Calculated properties

Compound	System	Theory	Remark	Result
bilayer of MoSSe (S-Mo-Se from the bottom) in AbA CbC stacking	stacking written from the bottom layer up, anion sites capitalized	optB86b-vdW	not checked against measurements	VBM energy with the top-side vacuum level set to zero -4.725 eV; conduction band minimum relative to the top vacuum level -3.791 eV
5-layer stack of BN in Ab Bc Cb Ac Cb stacking	stacking written from the bottom layer up, anion sites capitalized	rev-vdW-DF2 with spin-orbit coupling	not checked against measurements	VBM at K relative to the vacuum level above -5.905 eV; contribution of layer 1 from the bottom to the valence band maximum 100 %; contribution of layer 2 from the bottom to the valence band maximum 0.00 %; contribution of layer 3 from the bottom to the valence band maximum 0.00 %; contribution of layer 4 from the bottom to the valence band maximum 0.00 %; contribution of layer 5 from the bottom to the valence band maximum 0.00 %
bilayer WSe2 (bottom)/WSSe (top, S-W-Se going up) with stacking sequence AbA BaB	anion positions in capital letters, lowest plane first, strained to remove the lattice mismatch	LDA	not checked against measurements	VBM energy with the top-side vacuum level set to zero -4.684 eV; conduction band minimum relative to the top vacuum level -3.627 eV
1L CuInP2S6 (CuInP2S6 structure type)	-2% in-plane biaxial strain, relaxation started from the polar phase, upward polarization	r2SCAN+rVV10	not checked against measurements	VBM at Γ relative to the vacuum level above -5.861 eV; Γ-point CB edge position vs. top vacuum level -3.636 eV
HfSe2 monolayer on a polar CuInP2Se6 monolayer	(√3×√3)R30° on (1×1), polar layer strained to fit, with HfSe2 on its Cu-free face and its dipole pointing away from that face	r2SCAN+rVV10	not checked against measurements	valence band maximum relative to the vacuum above (at Γ in the supercell's folded zone) -5.914 eV; contribution of layer 1 from the bottom to the valence band maximum 1 %; contribution of layer 2 from the bottom to the valence band maximum 99 %; conduction band minimum relative to the vacuum above (at M in the supercell's folded zone) -4.983 eV; fraction of the CBM probability density in layer 1 from the bottom 2 %; fraction of the CBM probability density in layer 2 from the bottom 98 %
MoSe2 monolayer on a polar CuBiP2Se6 monolayer	2×2 on 1×1 supercell, polar layer strained to match, polarization pointing away from MoSe2, which sits on the Cu-free side	rev-vdW-DF2	not checked against measurements	VBM energy with the top-side vacuum level set to zero -5.534 eV; conduction band minimum relative to the top vacuum level -4.826 eV
AbbA BaC structure of the antiparallel (AP) bilayer with SnSe2 above GaSe	anion positions in capital letters, lowest plane first, strained to remove the lattice mismatch	r2SCAN+rVV10	not checked against measurements	VBM energy at 0.21 of the way from Γ to K, with the vacuum level above the slab set to zero -5.966 eV; contribution of layer 1 from the bottom to the valence band maximum 87 %; contribution of layer 2 from the bottom to the valence band maximum 13 %; E_CBM(M) − E_vac (top side) -5.220 eV; fraction of the CBM probability density in layer 1 from the bottom 3 %; fraction of the CBM probability density in layer 2 from the bottom 97 %
vertical heterostructure of anti-aligned MoS2 (bottom, AbA) and WS2 (top, CbC) monolayers	anion positions in capital letters, lowest plane first, strained to remove the lattice mismatch	rev-vdW-DF2 with spin-orbit coupling	not checked against measurements	VBM at Γ relative to the vacuum level above -5.638 eV; contribution of layer 1 from the bottom to the valence band maximum 41 %; contribution of layer 2 from the bottom to the valence band maximum 59 %; vacuum-aligned CBM at K (top-side vacuum reference) -4.401 eV; fraction of the CBM probability density in layer 1 from the bottom 100 %; fraction of the CBM probability density in layer 2 from the bottom 0.00 %